Calculated properties

Formula & Space group & System & Functional & Result \\
\hline
LaInO3 (lanthanum indate) & R-3c, No. 167 & -2% uniaxial strain along [0001] & DFT (PBEsol) & lattice constant a 5.909 Å; lattice constant c 13.66 Å; density 7.277 g/cm³; mean distance to the nearest neighbour 2.181 Å; shortest distance from O to its first shell of neighbours 2.146 Å; longest distance from O to its first shell of neighbours 2.323 Å \\
vanadium niobium oxide VNbO4 & Cmmm, No. 65 & -1% uniaxial strain along [100] & DFT (PBEsol) & volume 10.7 Å³ per atom \\
tantalum vanadium selenide TaVSe5 & I4mm, No. 107 & at 1.5 GPa & PET-MAD-S 1.6 (machine-learned potential) & volume 35.6 Å³ per atom \\
zirconium titanium tantalum silicide Zr2TiTaSi8 & P2, No. 3 & - & DFT (PBEsol) & formation energy -0.63 eV per atom \\